* PbSb₂Te₄ (space group R-3m), under biaxial strain of +4.5% in the (0001) plane: optB88-vdW (remark: doubtful: the gap is so narrow that the bands may be crossed or inverted) theoretical E_gap 0.07 eV
* OsSnTe (space group Pmn2₁): HSE06@PBE theoretical E_gap 0.95 eV